First-principles data

LDA predicts that ordered Na0.5Li0.5Ag2Cl3 in #65 has a formation energy of -0.99 eV/atom.

HSE06 predicts that zirconium tungstate (ZrW2O8) in #15 has a median energy of the optical transitions of 8.680 eV.

HISS gives Sr6AuN in #12 a density of states within about 0.4 eV of the Fermi level of 0.609 states/eV per atom.

PBEsol predicts that CdZn3S2Te2 in P3m1 has a calculated band gap of 0.34 eV.

PBEsol predicts that MoNi14Ge in #123 has a density of states within about 0.4 eV of the Fermi level of 1.435 states/eV per atom, a spin polarisation near the Fermi level of -25.45 % and a largest spin moment on one atom of 0.558 μB.

r²SCAN gives Ba2VSe4 in #11 a density of 4.908 g/cm³, a mean distance to the nearest neighbour of 2.603 Å, a lattice constant a of 7.095 Å, a lattice constant b of 6.954 Å, a lattice constant c of 9.304 Å and a β of the conventional cell of 109.0 °.

revTPSS gives the point defect Li_i^{×} in Ge5Si in #155 (Ge-rich case, periodic cell with 48 atoms) (remark: doubtful: it includes the strain energy of another functional's geometry) a formation energy of 0.05 eV.

r²SCAN predicts that a (010) slab of BaPd5Ga2 in #71 (t_film = 10.6 Å) has a mean distance to the nearest neighbour of 2.573 Å, a distance between the film's outermost nuclei of 9.623 Å and a shortest distance between two atoms of 2.411 Å.